First-principles data

compound & space group & system & functional & remark & result \\
\hline
a-In-Ga-O (cation ratio In:Ga = 2:1) & - & nearest metal to an H on metal at an O vacancy holding one H (charge +1) & LAK ΔSCF on r2SCAN geometries & not checked against measurements; a learned potential made the glass; some sites aren't minima in HSE06; some sites include a lasting rearrangement of the glass & site-to-site variation (1σ) in the Ga 2p core-level shift across the 14 sites where the atom in question is Ga 0.26 eV \\
wurtzite aluminium nitride & P6$_3$mc & beryllium at the aluminum position, charge 0, spin 1/2, about C3v symmetry, nucleus: Al with 4 N at 1.87 to 1.90 Å, 1.89 Å from the atom with the most spin, mean of 3 alike & HSE06 & - & ²⁷Al nuclear quadrupole coupling constant (NQCC) 4.95 MHz; quadrupolar asymmetry parameter η$_Q$ 0.27; Voronoi spin population of the atom -0.002 electrons; s contribution to the site's PAW-sphere spin magnetisation -0.003 electrons; p-orbital spin population in the atom's PAW sphere -0.005 electrons; atomic d spin population ρ$_d$ (PAW sphere) 0.004 electrons \\
hydroxylated α-Al$_2$O$_3$(0001) slab bearing 15.3 bridging OH per square nanometer of surface & - & band of the O-H stretch of OH bonded to two Al (one mode per cell) at the reacting site before the step O-SiMe3* + Al2Me6 → O-Al2Me5* + SiMe4 (earlier: SiMe3(NMe2) binds at O-H and loses NMe2 as HNMe2), 1.4 nm² cell & r2SCAN+rVV10 & - & average interatomic distance in the bonds that stretch 0.957 angstrom; longitudinal Cartesian force constant between the bonded atoms 51.0 eV/Å² \\
V_In centre in the near-interface region of Al$_2$O$_3$ on cation-terminated In$_{0.5}$Ga$_{0.5}$As(001) & - & 6.4 Å into the In0.5Ga0.5As from interface 2, the lower cation-terminated (001) face of In0.5Ga0.5As against Al2O3, at a site bonded to 4 As & r2SCAN & one site in one model; one charge is only metastable; the same calculation in HSE06 missed its lab check & thermodynamic charge transition level ε(-2/-3) referenced to the In$_{0.5}$Ga$_{0.5}$As valence band maximum 0.52 eV \\
N$_2$H$_4$* on hfac-precovered Ru(0001) (1.3 hfac/nm²) & - & 1.59 nm² cell, hfac: hexafluoroacetylacetonate & r2SCAN+rVV10//rev-vdW-DF2 & the same calculation in rev-vdW-DF2 missed its lab check on clean surfaces & energy of adsorption (negative = exothermic) -2.66 eV \\
Ge(100)(2×1) with 0.5 ML OH and 0.5 ML H paired on each dimer, with OH confined to one side of the row & - & N atom (in C9H17N2Zr; bonded to 2 C and Zr; accepting an H bond from O; one of 2 alike) of the adsorbed product of the step O-H* + ZrCp(NMe2)3 → O-Zr(C5H5)(NMe2)2* + HNMe2, coverage 0.78 per nm² & r2SCAN+rVV10 & the product may have lower forms & N-C bond distance 1.45 angstrom; N-Zr bond distance 2.11 angstrom; H···acceptor distance of the hydrogen bond accepted from O 1.81 angstrom; vertical offset Δz from the highest non-H atom of the pre-adsorption surface 1.7 angstrom \\
substrate-free ZrO$_2$ film 6 cation layers thick, cut parallel to the (001) plane of the tetragonal P42/nmc crystal & - & indexed on a 3.6 × 3.6 × 5.2 Å cell, with 1 × (O replaced by 2 F) on each face per 26 Å² cell & r2SCAN on r2SCAN+rVV10 geometries & not checked against measurements; the film left that phase as it relaxed, and what it became depends on the search & area-normalized excess energy ΔE/2A (average of both faces, relative to the crystal and free HF and H$_2$O at 0 K) -0.307 J/m^2; energy measured from bulk monoclinic (P21/c) and reservoirs of free HF and H$_2$O at 0 K -2.7 meV per cation \\
V at the Σ3 (112)[1-10] symmetric tilt grain boundary in fcc Cu & - & one solute atom per 0.63 nm² & r2SCAN & this method missed its lab check & segregation energy at the preferred site with respect to the substitutional position in bulk Cu (negative = exothermic) -0.17 eV \\
monoclinic HfO2 & P21/c & Al on Hf's site next to Ti on Hf's site, charge 0, spin 1/2, about C1 symmetry, nucleus: O with 1 Al at 1.85 Å and 2 Hf at 2.03 to 2.13 Å, 2.68 Å from the atom with the most spin & r2SCAN on HSE06 geometries & a lower, rearranged state exists; in a test radical the isotropic part was over 25% off the all-electron value & isotropic ¹⁷O hyperfine constant A$_{iso}$ -9.36 MHz; ¹⁷O anisotropic hfi parameter (A∥ − a)/2 -8.19 MHz \\
a-In-Zn-O (cation ratio In:Zn = 2:1) & - & O atom (bonded to 4 In; 2.37 Å from the defect) at an O vacancy holding one H (charge +1; as H on metal; the missing O was bonded to 4 In and 1 Zn; nearest metals Zn at 2.1 Å, In at 2.3 Å, In at 2.3 Å, In at 2.5 Å and In at 2.7 Å) & r2SCAN & such values missed their lab check; a learned potential made the glass & ¹⁷O quadrupole coupling constant (C_Q) 3.28 MHz; η$_Q$ 0.56 \\
intermetallic Ru$_2$Al$_3$ & I4/mmm & Os2Al3-type structure, in shear on (001) along [010], other stresses relaxed & r2SCAN & - & strain energy at 21% shear strain 199.7 meV per atom; strain energy at 22.9% shear strain 229.3 meV per atom; strain energy at 24.5% shear strain 253.2 meV per atom; strain energy at 26.2% shear strain 279.2 meV per atom; strain energy at 28% shear strain 303.7 meV per atom \\
amorphous Ga-Zn oxide (Ga:Zn = 1:1) & - & O atom (bonded to 3 Ga and 1 Zn at 1.88 to 2.18 Å), defect-free, quenched sample 6 & r2SCAN & such values missed their lab check; a learned potential made the glass & ¹⁷O quadrupole coupling constant (C_Q) 3.65 MHz; η$_Q$ 0.65 \\
c-boron nitride & - & vanadium at the boron position, with the pure elements as reservoirs & rev-vdW-DF2 with HSE06 band edges & not converged with the cell's size; not checked against measurements & defect formation energy with E$_F$ halfway between the VBM and CBM 6.36 eV; most stable charge state with the Fermi level at midgap 0.00 e \\
a Ga vacancy with added 2 H near the interface of pseudomorphic Al0.25Ga0.75N on GaN(0001) & - & 4.2 Å into the Al0.25Ga0.75N from interface 1, the Ga face, (0001), of GaN against Al0.25Ga0.75N & r2SCAN & one site in one model; the same calculation in HSE06 missed its lab check & thermodynamic charge transition level ε(0/-1) referenced to the GaN valence band maximum 0.71 eV \\
the reaction SiCl4* → SiCl3* + Cl* on Si-terminated tetragonal MoSi2(112) precovered with 6.5 Br per nm² & - & 1.24 nm² cell & r2SCAN+rVV10//rev-vdW-DF2 & the same calculation in rev-vdW-DF2 missed its lab check on clean surfaces' barriers; the layer has a lower arrangement that the search missed; the surface itself rearranges; the layer rearranges into a higher form than its reference, and a lower one may exist & E$_a$,app (from the gas-phase reactant) 1.63 eV \\
6-atom manganese nucleus on the clean InP(110) surface & - & lowest form found, unreacted with the surface & HSE06+D3(BJ)//r2SCAN+rVV10 & the same calculation in r2SCAN+rVV10 missed its lab check; a larger cell may hold a lower, longer shape; rests on an intact structure that is metastable against reacting with the surface; the program warned about an electronic state; the flat form isn't level & average energy per atom needed to remove all atoms of the cluster from the surface to vacuum as free atoms 2.39 eV \\
silicon substituting for hafnium near the interface of amorphous HfO$_2$ on amorphous InGaZn$_4$O$_7$ & - & 1.0 Å into the amorphous HfO2 from interface 1, at a site bonded to 7 O, Fermi level at the VBM of amorphous InGaZn4O7, against Si and hcp Hf & HSE06 & one site in one model; includes a wider rearrangement of the stack; a hybrid's energy for a metal is a doubtful reference; not checked against measurements & E$_{form}$(q = 0) 2.19 eV \\
α-cristobalite SiO$_2$(101) surface with 4.9 single silanol groups per nm² & - & C atom (in C3H8O2V; bonded to 3 H and C; one of 2 alike) of the adsorbed product of the step O-VO(OiPr)2* → O-VHO(OiPr)* + Me2C=O (earlier: VO(OiPr)3 binds at O-H and loses OiPr as iPrOH), coverage 0.61 per nm² & r2SCAN ΔSCF on r2SCAN+rVV10 geometries & its lab check passed, but had no case like this; the product may have lower forms & E$_B$(C 1s) (adsorbate-free surface E$_{vac}$ = 0, calibrated to one experimental line) 290.28 eV \\
InGaZnO$_4$ in the amorphous state & - & reaction Zn-O + HBr → Zn-Br + H-O of one molecule with one Zn-O bond, lowest found in a search over such bonds & r2SCAN+rVV10 & this method missed its lab check on reaction energies; a learned potential made the glass; the search is unsure in glasses with a metal; the attacked bond doesn't fully break & energy change on reaction, starting from the free gas and the gas-free glass (negative when favoured) -0.96 eV \\
dimerized Si(100) slab (2×1 reconstruction, one terminal H per dimer atom) & - & band of the Si-H stretch of SiH bonded to three Si (the lower in wavenumber of 2 such; one mode per cell) at the reacting site after the step Si-H* + Hf(NEt2)4 → Si-Hf(NEt2)3* + HNEt2, 1.2 nm² cell & r2SCAN+rVV10 & the product may have lower forms & average interatomic distance in the bonds that stretch 1.496 angstrom; longitudinal Cartesian force constant between the bonded atoms 15.6 eV/Å² \\
GaAlAs$_2$ (space group P-4m2) in which Zn replaces 3.12% of the Ga atoms (3.4×10²⁰ cm⁻³) & - & ordered alloy, periodic array of neutral dopants, at the undoped r2SCAN lattice, no spin-orbit coupling & r2SCAN & the same calculation in HSE06 missed its lab check & theoretical Δ(E$_C$ − E$_V$) of the pristine host with the same density p of jellium-compensated holes 0.007 eV; absorption-edge upshift ΔE (undoped host + jellium, same hole concentration p) 0.173 eV; optical mass of the pristine host at the same hole density with compensating jellium 0.469 mₑ; unscreened ħω_p (undoped host, same hole concentration in jellium) 1.00 eV \\
a single Zn adatom at an A step (with a square microfacet) of Os(0001) & - & - & transition-state theory on r2SCAN+rVV10 & this method missed its lab check on barriers; only a scale, as the barrier is under 3 kT & single-path rate of adatom descent at the step via the hopping mechanism at 25 °C 3.3e+11 s⁻¹; single-path rate of adatom descent at the step via the hopping mechanism at 100 °C 4.7e+11 s⁻¹; single-path rate of adatom descent at the step via the hopping mechanism at 250 °C 6.9e+11 s⁻¹; single-path rate of adatom descent at the step via the hopping mechanism at 400 °C 8.6e+11 s⁻¹ \\
hafnium(IV) carbide (HfC) & Fm$\bar{3}$m & bound B–vacancy pair, with the vacancy on the C site,, B next to 6 Hf & r2SCAN & not checked against measurements & binding energy of interstitial boron to the vacancy excluding ZPE (positive for attraction) 2.94 eV; vacancy trapping energy of interstitial boron with zero-point correction (positive when trapping is favorable) 2.96 eV \\
the reaction Mo(Cp)* + H* → Mo* + CpH* on Mo/N-terminated β-Mo2N(001) & - & - & harmonic transition-state theory on RPBE//rev-vdW-DF2 & a lower minimum lies just before the saddle; only an estimate, as no saddle converged & log10 of the forward rate constant in s⁻¹ at 200 °C, per site at unit coverages -10.6; log10 of the forward rate constant in s⁻¹ at 300 °C, per site at unit coverages -6.5; log10 of the forward rate constant in s⁻¹ at 400 °C, per site at unit coverages -3.7 \\
a bilayer of GaSe-type GaInSe2 (Se-In-Ga-Se from the bottom) on ZrSe2 in AbC AbbA stacking & - & sites lettered from the bottom, anions in capitals, strained to a common lattice & rev-vdW-DF2 & not checked against measurements; sensitive to the choice of valence shells & interlayer gap Δz between the interfacial atomic planes 3.013 angstrom \\
V_O near the interface of orthorhombic HfO$_2$ with its (100) face on amorphous SiO$_2$ & - & 5.0 Å into the amorphous SiO2 from interface 1, total charge 0, reaction: Si-Si + a free H atom → Si• + H-Si, or a bridge of H & RPBE & one path at one site in one model; an end point may not be fully relaxed; may include a change elsewhere in the stack; not checked against measurements & saddle-point energy relative to the neutral site and a free H atom 0.18 eV; relative energy of the final state, neutral site plus free H atom as reference -1.23 eV \\
Cl adatom adsorbed above the outer Se atomic plane of free-standing monolayer Janus 2H-MoSSe & - & - & r2SCAN+rVV10 & such values missed their lab check & E(+1/0) - E$_{VBM}$ -0.13 eV; donor ionization energy (+1/0) 1.80 eV; position of the +1/0 defect transition level relative to E$_{vac}$ -6.01 eV; acceptor ionization energy (0/−1) 0.69 eV; E$_{CBM}$ - E(0/−1) 0.98 eV; position of the 0/-1 defect transition level relative to E$_{vac}$ -5.19 eV \\
free-standing pentagonal PdSe$_2$ ML with As on one Se site & - & - & r2SCAN+rVV10 & - & stable charge state at midgap Fermi level 0.00 e \\
metallic silver (Ag) & Fm$\bar{3}$m & migration of the silver vacancy, self-diffusion & RPBE on r2SCAN geometries & not checked against measurements & migration barrier in all three dimensions 0.54 eV \\
reaction Ni(Me-amd)2* → Ni(CH3NC(CH3)NCH2)(Me-amd)* + H* on Al/Ni-terminated NiAl(110) precovered with 12.2 Al per nm² & - & 1.64 nm² cell, Me-amd: N,N'-dimethylacetamidinate & r2SCAN+rVV10//rev-vdW-DF2 & the same calculation in rev-vdW-DF2 missed its lab check on clean surfaces' barriers; the surface itself rearranges & E$_a$,app (from the gas-phase reactant) -3.13 eV \\
4H-carborundum & - & nickel at the silicon position, 4H polytype, hexagonal (h) Si site, charge -2, 2 unpaired electrons, no free-carrier scattering, averaged over directions & r2SCAN + T-matrix and Boltzmann transport & this method missed its lab check on dopants that give free carriers; the defect's scattering is probably a little low; leaves out scattering by the defect's spin or reorientation & phononic thermal conductivity at room temperature with 1 × 10¹⁷ defects per cubic centimeter 426 W/m-K; lattice thermal conductivity κ$_L$ (300 K, 1e18 defects/cm³) 406 W/m-K; κ$_L$ at room temperature with 1 × 10¹⁹ defects/cm³ 320 W/m-K; κ$_L$ at room temperature with 1 × 10²⁰ defects/cm³ 175 W/m-K \\
amorphous In-Ga oxide (In:Ga = 3:1) & - & Ga atom (bonded to 4 O; 2.90 Å from the defect) at an O vacancy (charge +2; the missing O was bonded to 4 In; nearest metals In at 2.5 Å, In at 2.6 Å, In at 2.7 Å, In at 2.8 Å and Ga at 2.9 Å) & r2SCAN & not checked against measurements; a learned potential made the glass; without the cell's charged background, about 0.2 eV higher per unit of positive charge; with the core hole its sign may differ & initial-state Ga 1s binding energy relative to the average for gallium in the defect-free film -0.02 eV; initial-state contribution to the Ga 1s binding energy shift, referenced to the same atom with no defect present -0.19 eV \\